{"formula": "KLi2As", "sg": "Pmmn", "case": "Mn substituting for Li, 1 in 32", "xc": "PET-OMat-S (machine-learned potential)", "ΔE_sub [eV]": 1.47}
{"formula": "tetragonal Hf5 Te4", "sg": "I4/m, No. 87", "case": "point defect Sc(Hf) (13-fold site), substituted fraction x = 1/15", "xc": "optB88-vdW", "remark": "doubtful: it includes the strain energy of another functional's geometry", "ΔE_sub [eV]": -0.97}